DFT results

| formula | space group | method | result |
|---|---|---|---|
| HgMg$_{2}$S$_{3}$ | No. 43 | r2SCAN+rVV10 | hydrostatic piezoelectric coefficient d$_{h}$ 0.0 pC/N; lowest eigenvalue of the piezoelectric strain tensor d$_{3jk}$ (field along polar axis 3) -7.3 pC/N; max. piezoelectric shear coefficient d$_{shear}$ 15.0 pC/N; maximum thickness-shear electromechanical coupling coefficient k² 7.17 % |
| ZnMg$_{3}$O$_{4}$ | No. 8 | DFT-r2SCAN | hydrostatic piezoelectric coefficient d$_{h}$ 4.2 pC/N; max. piezoelectric shear coefficient d$_{shear}$ 27.2 pC/N; maximum thickness-shear electromechanical coupling coefficient k² 30.4 % |
| YPtSb | F-43m | DFT-r2SCAN | hydrostatic piezoelectric coefficient d$_{h}$ 0.0 pC/N; max. piezoelectric shear coefficient d$_{shear}$ 6.7 pC/N; maximum thickness-shear electromechanical coupling coefficient k² 1.4 % |
| zinc-blende BeS | - | DFT-r2SCAN | hydrostatic piezoelectric coefficient d$_{h}$ 0.0 pC/N; max. piezoelectric shear coefficient d$_{shear}$ 2.7 pC/N; maximum thickness-shear electromechanical coupling coefficient k² 1.0 %; sensor FOM (clamped thin film) 3.82 GV/m |
| benitoite-type BaSi$_{4}$O$_{9}$ | - | DFT-r2SCAN | hydrostatic piezoelectric coefficient d$_{h}$ 0.0 pC/N; max. piezoelectric shear coefficient d$_{shear}$ 0.0 pC/N; maximum thickness-shear electromechanical coupling coefficient k² 0.0 % |
| ScGaO3 | P63cm | DFT-r2SCAN | hydrostatic piezoelectric coefficient d$_{h}$ 0.81 pC/N; lowest eigenvalue of the piezoelectric strain tensor d$_{3jk}$ (field along polar axis 3) -0.8 pC/N; max. piezoelectric shear coefficient d$_{shear}$ 2.7 pC/N; maximum thickness-shear electromechanical coupling coefficient k² 0.5 % |
| BeSr$_{2}$Si$_{2}$O$_{7}$ | No. 113 | DFT-r2SCAN | hydrostatic piezoelectric coefficient d$_{h}$ 0.0 pC/N; max. piezoelectric shear coefficient d$_{shear}$ 6.9 pC/N; maximum thickness-shear electromechanical coupling coefficient k² 3.8 % |
| weberite-type TaY$_{3}$O$_{7}$ | No. 20 | DFT-r2SCAN | hydrostatic piezoelectric coefficient d$_{h}$ 0.0 pC/N; max. piezoelectric shear coefficient d$_{shear}$ 3.5 pC/N; maximum thickness-shear electromechanical coupling coefficient k² 0.2 % |